[optB88-vdW//r2SCAN+rVV10] a-HfO2 with a surface OH coverage of 6.7 per nm², tetrakis(tert-butoxo)hafnium adsorbed on a full inhibitor layer of aniline (bound by aniline + OH* → C6H6N* + H2O; 4.2 per nm²), less one molecule per cell,, 1.19 nm² surface unit cell (remark: not checked against measurements; crowded by its periodic images; one patch of a glass that a learned potential made): non-dissociative adsorption energy (negative if bound) = -1.51 eV
[rev-vdW-DF2] dissociation of H from adsorbed BHOC(CF3)(CHC(CF3)(O)), leaving BOC(CF3)(CHC(CF3)(O))* with H* also adsorbed, at Ru(0001) (remark: this method missed its lab check): reaction barrier measured from the adsorbed reactant = 0.20 eV
[DFT-r2SCAN] normally bonded Si-Si pair near the interface between SiO2 and the (001) face of Si0.5Ge0.5 constrained to the Si in-plane lattice parameter, 1.4 Å into the Si0.5Ge0.5 from interface 1, at a site bonded to 1 Ge + 1 O + 2 Si (remark: one site in one model; one charge is only metastable; the same calculation in HSE06 missed its lab check): Et − Ev (+2/0), Si0.5Ge0.5 = -1.29 eV, Et − Ev (0/-1), Si0.5Ge0.5 = 0.57 eV
[B2GP-PLYP-D3(BJ)//ωB97X-D3(BJ)] gaseous Nb(SH), name: (sulfanyl)niobium (remark: not checked against measurements; spin-contaminated): electron affinity (vertical) = 0.81 eV